Compound; Symmetry; System; Theory; V/N [Å^3/atom]
ordered GaAs0.5Sb0.5; Cm, #8; -3% [100] uniaxial strain; r²SCAN+D4; 24.9
MgPb3S4; P3m1, #156; -; LDA; 29.3